HSE06@PBE gives an isolated sheet of ZrHf2S6 [C2/m, No. 12] (2 layers thick) a theoretical band gap of 2.00 eV.
WC predicts that the (110) surface plane of Cu2SrSb2 [P4/nmm, No. 129] (4.5 Å slab) has a vacuum work function of 3.76 eV.
PBEsol gives a neutral Te monovacancy in wurtzite CdTe [P6_3mc, No. 186] (supercell of 36 atoms, under tellurium-rich conditions) (remark: doubtful: it includes the strain energy of another functional's geometry) a formation enthalpy of 3.45 eV.
PBEsol gives the (11-20) surface plane of MoP [P-6m2, No. 187] (9.6 Å slab) an electronic density of states near the Fermi level (within about 0.2 eV) of 0.899 states/eV per atom.
PBE predicts that a neutral S monovacancy in NbTl3S2Se2 [Fmm2, No. 42] (32-atom host supercell) has an avg. 1NN radial relaxation around the defect (+ outward, − inward) of 0.126 Å and a greatest distance moved by any host atom of 0.399 Å.
PET-MAD-S 1.6 (machine-learned potential) gives the (110) surface plane of AlLiH4 [P-43m, No. 215] (5.7 Å slab) a surface energy σ of 0.15 J m⁻².
PBE gives Pd2Si [P-62m, No. 189] an a-axis lattice constant of 6.535 Å, a length of lattice vector c of 3.516 Å, a calculated density of 9.229 g/cm³, a mean nearest-neighbour (NN) spacing of 2.485 Å and a minimum nearest-neighbour distance of 2.434 Å. Experiment gives it a = 6.49, c = 3.43 Å (C22) and a density of 9.59 g/cm³.
r²SCAN gives an isolated sheet of Sn3HfS6Se2 an E_vac − E_CBM of 5.76 eV.